First-principles data

According to LAK on r²SCAN geometries, an In atom (neighbours O at 2.10, 2.13, 2.18, 2.23 and 2.39 Å; nearest metal In at 3.17 Å; 2.09 Å from the defect) at an O vacancy holding one H (charge 0; as H on metal; the missing O was bonded to 2 In and 1 Zn; nearest metals In at 1.9 Å, In at 2.1 Å, Zn at 2.1 Å, Ga at 3.3 Å and Zn at 3.4 Å) in amorphous InGaZnO4 quenched at 3 K/ps (remark: not checked against measurements; a learned potential made the glass; it may ionize in a larger cell; the isotropic part lacks core polarization; this form is never the stable one in HSE06) has an isotropic ¹¹⁵In HFCC of 1487 MHz, a smallest-magnitude principal value of the ¹¹⁵In hyperfine tensor of 1452 MHz, a principal ¹¹⁵In hyperfine coupling constant of intermediate magnitude of 1455 MHz and a largest-magnitude principal value of the ¹¹⁵In hyperfine tensor of 1553 MHz.